[PBEsol ΔSCF on r2SCAN+rVV10 geometries] amorphous InGaZnO4 with 6.9 OH per nm², C atom (in CO2; bonded to 2 O, and to O of the surface) of reacted CO2 (turned into CHO3 (with OH from the slab, on In and Zn)), coverage 0.86 per nm² (remark: its lab check passed, but had no case like this; one small patch, and a learned potential made the glass; the surface is metastable, as it has a lower form; other products may be lower; less sure, as electrons probably drifted into a level that the hole pulls down): core-level C 1s binding energy (from the vacuum level of the adsorbate-free surface, calibrated to one measured line) = 294.56 eV
[r2SCAN ΔSCF on r2SCAN+rVV10 geometries] hydroxylated α-Al2O3(0001), with 15.3 bridging OH per nm², C atom (in a molecule with no bond to the surface; bonded to O and 2 C; one of 2 alike) of intact adsorbed acetylacetone (enol), coverage 0.73 per nm² (remark: less sure, as electrons probably drifted into a level that the hole pulls down): core-level C 1s binding energy (from the vacuum level of the adsorbate-free surface, calibrated to one measured line) = 291.96 eV
[r2SCAN ΔSCF on r2SCAN+rVV10 geometries] α-cristobalite SiO2(101) surface with 4.9 single silanol groups per nm², C atom (in C4H8O; bonded to 3 H and C) of reacted butanal (turned into C4H9O2 (with OH from the slab, on Si)), surface coverage 0.61 nm⁻² (remark: its lab check passed, but had no case like this; other products may be lower): core-level C 1s binding energy (from the vacuum level of the adsorbate-free surface, calibrated to one measured line) = 290.13 eV
[r2SCAN ΔSCF on r2SCAN+rVV10 geometries] bare (110) face of NiAl, C atom (in CO; bonded to O, and to Ni of the surface) of reacted Ni(CO)4 (split into C3NiO3 (on Al and Ni) and CO (on Ni)), surface coverage 1.08 nm⁻² (remark: its lab check passed, but had no case like this; other products may be lower): core-level C 1s binding energy (from the Fermi level, calibrated to one measured line) = 286.19 eV
[HSE06 ΔSCF on r2SCAN+rVV10 geometries] bare Si(100), with buckled dimers (p(2×2)), C atom (in C3H9Si; bonded to 3 H and Si; one of 3 alike) of the adsorbed product of the step SiMe3Cl → SiMe3* + Cl*, coverage 0.85 per nm² (remark: its lab check passed, but had no case like this; the product may have lower forms): core-level C 1s binding energy (from the vacuum level of the adsorbate-free surface, calibrated to one measured line) = 289.00 eV
[HSE06 ΔSCF on r2SCAN+rVV10 geometries] β-Si3N4(0001) with 6.0 NH2 and 6.0 NH per nm², C atom (in C5H13O2Si; bonded to 2 H, C and Si) of the adsorbed product of the step N-H* + Si(nPr)(OMe)3 → N-Si(nPr)(OMe)2* + MeOH, coverage 0.67 per nm² (remark: its lab check passed, but had no case like this; the product may have lower forms): core-level C 1s binding energy (from the vacuum level of the adsorbate-free surface, calibrated to one measured line) = 288.53 eV
[HSE06 ΔSCF on r2SCAN+rVV10 geometries] non-crystalline HfO2 carrying 6.7 OH per nm² of surface, C atom (bonded to 2 H, O and C; one of 4 alike) of intact adsorbed Si(OEt)4, surface coverage 0.84 nm⁻² (remark: its lab check passed, but had no case like this; one small patch, and a learned potential made the glass; a bond of the surface opens): core-level C 1s binding energy (from the vacuum level of the adsorbate-free surface, calibrated to one measured line) = 291.21 eV
[RPBE ΔSCF on r2SCAN+rVV10 geometries] bare Ru(0001), C atom (in CO; bonded to O, and to Ru of the surface; one of 2 alike) of the adsorbed product of the step Co(C5H5)(CO)* → Co(C5H5)* + CO* (earlier: CoCp(CO)2 dissociates at its bond to CO), coverage 0.99 per nm² (remark: its lab check passed, but had no case like this; not fully relaxed in its magnetic state; may be in another magnetic state; the product may have lower forms): core-level C 1s binding energy (from the Fermi level, calibrated to one measured line) = 285.46 eV
[r2SCAN ΔSCF on r2SCAN+rVV10 geometries] clean Ir(111), C atom (bonded to H and 2 C, and to Ir of the surface; C-C 1.50 to 1.52 Å, C-surface Ir 2.10 Å; one of 2 alike) of intact adsorbed RuCp2, surface coverage 0.98 nm⁻² (remark: its lab check passed, but had no case like this; partly dissociated, with a bond stretched by over 18%; at best metastable, as a reacted form is lower): core-level C 1s binding energy (from the Fermi level, calibrated to one measured line) = 283.56 eV
[PBEsol ΔSCF on r2SCAN+rVV10 geometries] clean Mo(110), C atom (in C6H14N; bonded to H, N and 2 C; one of 2 alike) of the adsorbed product of the step SiH3(NiPr2) → SiH3* + NiPr2*, surface coverage 0.89 nm⁻² (remark: its lab check passed, but had no case like this; the product may have lower forms): core-level C 1s binding energy (from the Fermi level, calibrated to one measured line) = 285.63 eV
[r2SCAN ΔSCF on r2SCAN+rVV10 geometries] bare Ge(100), with buckled dimers (p(2×2)), C atom (bonded to 3 H and C) of intact adsorbed EtOH, coverage 0.78 per nm²: core-level C 1s binding energy (from the vacuum level of the adsorbate-free surface, calibrated to one measured line) = 290.48 eV
[PBEsol ΔSCF on r2SCAN+rVV10 geometries] bare (110) face of RuAl, C atom (in C6H18N3Sn; bonded to 3 H and N; C-N 1.47 Å) of reacted Sn(NMe2)4 (split into C6H18N3Sn (on Al and Ru) and C2H6N (on Al and Ru)), surface coverage 1.00 nm⁻² (remark: its lab check passed, but had no case like this; other products may be lower): core-level C 1s binding energy (from the Fermi level, calibrated to one measured line) = 285.14 eV
[PBEsol ΔSCF on r2SCAN+rVV10 geometries] clean NiSi(010) (Pnma setting, b the shortest axis), C atom (bonded to 3 H and C; one of 4 alike) of intact adsorbed SiH3(NiPr2), surface coverage 0.89 nm⁻² (remark: its lab check passed, but had no case like this; the thin slab distorts; the surface is metastable, as it has a lower form): core-level C 1s binding energy (from the Fermi level, calibrated to one measured line) = 284.64 eV
[r2SCAN ΔSCF on r2SCAN+rVV10 geometries] bare CoSi2(111), ending in a Si-Co-Si trilayer, C atom (in C4F5; bonded to 2 F and C, and to Si of the surface; one of 2 alike) of reacted hexafluorobutadiene (split into C4F5 (on Co and Si) and F (on Si)), coverage 0.91 per nm² (remark: its lab check passed, but had no case like this; other products may be lower): core-level C 1s binding energy (from the Fermi level, calibrated to one measured line) = 287.32 eV
[r2SCAN ΔSCF on r2SCAN+rVV10 geometries] hydroxylated monoclinic ZrO2(-111) surface (4.5 bridging OH/nm²), C atom (in C6H4N3; bonded to N and 2 C; one of 2 alike) of reacted benzotriazole (split into C6H4N3 (on Zr) and H (on O)), surface coverage 0.75 nm⁻² (remark: its lab check passed, but had no case like this; other products may be lower): core-level C 1s binding energy (from the vacuum level of the adsorbate-free surface, calibrated to one measured line) = 290.20 eV
[PBEsol ΔSCF on r2SCAN+rVV10 geometries] bare cubic TaN(100), distorted, C atom (in C5H7O; bonded to 2 C, and to Ta of the surface) of reacted acetylacetone (enol) (split into C5H7O (on Ta) and OH (on Ta)), coverage 0.65 per nm² (remark: its lab check passed, but had no case like this; the thin slab distorts; the surface is metastable, as it has a lower form; the slab is probably too thin, so it may be 0.4 eV off; other products may be lower): core-level C 1s binding energy (from the Fermi level, calibrated to one measured line) = 282.98 eV